According to EAM (force field), tetragonal Mo7 Ni1 (P4/mmm) has a G_VRH of 110.9 GPa, a Hill-averaged Young's modulus of 286.2 GPa, an elastic tensor component C11 of 375.4 GPa, an elastic tensor component C12 of 160.3 GPa, an elastic tensor component C13 of 149.0 GPa and an elastic tensor component C33 of 374.9 GPa.
According to PET-OMat-S (machine-learned potential), hexagonal Ni1 Si3 Sr2 (P-62m) has a G_VRH of 28.39 GPa, a Hill-averaged Young's modulus of 72.16 GPa, an elastic tensor component C11 of 79.65 GPa, an elastic tensor component C12 of 32.82 GPa, an elastic tensor component C13 of 29.73 GPa and an elastic tensor component C33 of 141.6 GPa.
According to PET-OMat-S (machine-learned potential), cubic P4 Si3 (P-43m) (with the lattice vectors of Si3As4) has a G_VRH of 37.39 GPa, a Hill-averaged Young's modulus of 82.73 GPa, an elastic tensor component C11 of 73.09 GPa, an elastic tensor component C12 of 15.99 GPa, an elastic tensor component C44 of 44.79 GPa and a Hill-averaged Poisson ratio of 0.106.
According to EAM (force field), Ta7Pt6 (R-3m) has a G_VRH of 42.31 GPa, a Hill-averaged Young's modulus of 117.7 GPa, an elastic tensor component C11 of 248.1 GPa, an elastic tensor component C12 of 146.3 GPa, an elastic tensor component C13 of 144.0 GPa and an elastic tensor component C33 of 247.0 GPa.
According to SevenNet-l3i5 (machine-learned potential), orthorhombic Au1 In1 Sr1 (Pnma) has a G_VRH of 9.49 GPa, a Hill-averaged Young's modulus of 26.54 GPa, a Hill-averaged Poisson ratio of 0.398, a longitudinal acoustic velocity (polycrystalline average) of 2.629 km s⁻¹, a transverse sound velocity vt of the polycrystalline aggregate of 1.081 km s⁻¹ and an elastic Debye temperature θD of 121.1 K.
At the MACE-MPA-0 (machine-learned potential) level, hexagonal P1 Pd1 Sr1 (P63/mmc) shows a G_VRH of 30.63 GPa, a Hill-averaged Young's modulus of 80.83 GPa, an elastic tensor component C11 of 136.7 GPa, an elastic tensor component C12 of 75.86 GPa, an elastic tensor component C13 of 42.54 GPa and an elastic tensor component C33 of 97.59 GPa.
At the SevenNet-l3i5 (machine-learned potential) level, tetragonal Ca1 Fe1 Pt1 Si2 (I-4m2) shows a G_VRH of 47.45 GPa, a Hill-averaged Young's modulus of 125.0 GPa, an elastic tensor component C11 of 173.5 GPa, an elastic tensor component C12 of 76.87 GPa, an elastic tensor component C13 of 87.33 GPa and an elastic tensor component C33 of 180.0 GPa.
At the r2SCAN meta-GGA level, monoclinic Br2 Cl1 Cs2 I1 Ni1 (Pm) (with the lattice vectors of Cs2PtIClBr2) shows a G_VRH of 5.59 GPa, a Hill-averaged Young's modulus of 13.85 GPa, a Hill-averaged Poisson ratio of 0.240, a longitudinal acoustic velocity (polycrystalline average) of 2.130 km s⁻¹ and a transverse sound velocity vt of the polycrystalline aggregate of 1.246 km s⁻¹.
At the MACE-MPA-0+D3(BJ) (machine-learned potential) level, CrAs2 (Pnn2) (remark: doubtful: it relaxed to a cell whose proportions differ from the given one's by over 8%) shows a G_VRH of 70.61 GPa, a Hill-averaged Young's modulus of 176.1 GPa, a Hill-averaged Poisson ratio of 0.247, a longitudinal acoustic velocity (polycrystalline average) of 5.530 km s⁻¹, a transverse sound velocity vt of the polycrystalline aggregate of 3.206 km s⁻¹ and an elastic Debye temperature θD of 418.1 K.
According to EAM (force field), monoclinic Au1 Cu3 Pd6 (C2) has a G_VRH of 43.78 GPa, a Hill-averaged Young's modulus of 120.9 GPa, a Hill-averaged Poisson ratio of 0.381, a longitudinal acoustic velocity (polycrystalline average) of 4.359 km s⁻¹, a transverse sound velocity vt of the polycrystalline aggregate of 1.911 km s⁻¹ and an elastic Debye temperature θD of 265.2 K.
According to PET-OMat-S (machine-learned potential), monoclinic C3 Mn2 V2 (C2/m) has a G_VRH of 118.4 GPa, a Hill-averaged Young's modulus of 295.1 GPa, a Hill-averaged Poisson ratio of 0.246, a longitudinal acoustic velocity (polycrystalline average) of 7.666 km s⁻¹, a transverse sound velocity vt of the polycrystalline aggregate of 4.448 km s⁻¹ and an elastic Debye temperature θD of 686.2 K.
According to PET-MAD-S 1.6 (machine-learned potential), monoclinic Ge4 Se1 Te3 (Pm) has a G_VRH of 22.47 GPa, a Hill-averaged Young's modulus of 54.15 GPa, a Hill-averaged Poisson ratio of 0.205, a longitudinal acoustic velocity (polycrystalline average) of 3.235 km s⁻¹, a transverse sound velocity vt of the polycrystalline aggregate of 1.970 km s⁻¹ and an elastic Debye temperature θD of 216.1 K.
According to MACE-MPA-0 (machine-learned potential), TaIrCo4 (F-43m) has a G_VRH of 102.3 GPa, a Hill-averaged Young's modulus of 269.0 GPa, an elastic tensor component C11 of 386.8 GPa, an elastic tensor component C12 of 170.0 GPa, an elastic tensor component C44 of 98.38 GPa and a Hill-averaged Poisson ratio of 0.315.
At the PET-OMat-S (machine-learned potential) level, Sn2C13Si (P3m1) shows a G_VRH of 81.84 GPa, a Hill-averaged Young's modulus of 202.3 GPa, an elastic tensor component C11 of 462.7 GPa, an elastic tensor component C12 of 111.3 GPa, an elastic tensor component C13 of 25.48 GPa and an elastic tensor component C33 of 133.5 GPa.
According to MACE-MPA-0 (machine-learned potential), tetragonal Ge3 Y1 (I4/mmm) (with the lattice vectors of YSi3) has a G_VRH of 52.95 GPa, a Hill-averaged Young's modulus of 143.4 GPa, an elastic tensor component C11 of 227.7 GPa, an elastic tensor component C12 of 114.0 GPa, an elastic tensor component C13 of 135.8 GPa and an elastic tensor component C33 of 257.7 GPa.
At the r2SCAN meta-GGA level, chalcopyrite cadmium germanium phosphide shows a G_VRH of 39.20 GPa, a Hill-averaged Young's modulus of 100.0 GPa, an elastic tensor component C11 of 113.4 GPa, an elastic tensor component C12 of 53.94 GPa and an elastic tensor component C13 of 58.55 GPa.
At the r2SCAN meta-GGA level, triclinic C6H28N6S6Si2 (P-1) shows a G_VRH of 7.09 GPa, a Hill-averaged Young's modulus of 18.73 GPa, a Hill-averaged Poisson ratio of 0.321, a longitudinal acoustic velocity (polycrystalline average) of 4.321 km s⁻¹ and a transverse sound velocity vt of the polycrystalline aggregate of 2.221 km s⁻¹.
According to MACE-MPA-0 (machine-learned potential), Hf4VMoN4 (Cm) has a G_VRH of 115.9 GPa, a Hill-averaged Young's modulus of 299.8 GPa, a Hill-averaged Poisson ratio of 0.294, a longitudinal acoustic velocity (polycrystalline average) of 5.776 km s⁻¹, a transverse sound velocity vt of the polycrystalline aggregate of 3.122 km s⁻¹ and an elastic Debye temperature θD of 443.4 K.
At the PET-OMat-S (machine-learned potential) level, Nb2Pd (Fmmm) shows a G_VRH of 54.57 GPa, a Hill-averaged Young's modulus of 147.9 GPa, a Hill-averaged Poisson ratio of 0.355, a longitudinal acoustic velocity (polycrystalline average) of 5.078 km s⁻¹, a transverse sound velocity vt of the polycrystalline aggregate of 2.406 km s⁻¹ and an elastic Debye temperature θD of 312.5 K.
According to SevenNet-0 (machine-learned potential), rhombohedral Ag1 Al4 Cu3 O8 (R-3m) has a G_VRH of 64.89 GPa, a Hill-averaged Young's modulus of 171.8 GPa, an elastic tensor component C11 of 254.6 GPa, an elastic tensor component C12 of 77.86 GPa, an elastic tensor component C13 of 89.05 GPa and an elastic tensor component C33 of 518.1 GPa.
According to PET-OMat-S (machine-learned potential), tetragonal B2 Cu1 La2 N2 Rh1 (P-4m2) has a G_VRH of 67.01 GPa, a Hill-averaged Young's modulus of 174.6 GPa, an elastic tensor component C11 of 207.1 GPa, an elastic tensor component C12 of 133.3 GPa, an elastic tensor component C13 of 97.16 GPa and an elastic tensor component C33 of 261.2 GPa.
According to PET-OMat-S (machine-learned potential), tetragonal Co1 Nb2 Zn1 (P4/mmm) has a G_VRH of 40.90 GPa, a Hill-averaged Young's modulus of 112.0 GPa, an elastic tensor component C11 of 209.0 GPa, an elastic tensor component C12 of 98.43 GPa, an elastic tensor component C13 of 124.8 GPa and an elastic tensor component C33 of 173.9 GPa.
At the SevenNet-l3i5 (machine-learned potential) level, IrCo11 (P-62m) shows a G_VRH of 74.20 GPa, a Hill-averaged Young's modulus of 193.3 GPa, an elastic tensor component C11 of 271.2 GPa, an elastic tensor component C12 of 146.5 GPa, an elastic tensor component C13 of 71.55 GPa and an elastic tensor component C33 of 347.6 GPa.
According to PET-OMat-S (machine-learned potential), Mn3Ge (Pm-3m) has a G_VRH of 69.46 GPa, a Hill-averaged Young's modulus of 182.7 GPa, an elastic tensor component C11 of 205.3 GPa, an elastic tensor component C12 of 144.3 GPa, an elastic tensor component C44 of 119.3 GPa and a Hill-averaged Poisson ratio of 0.315.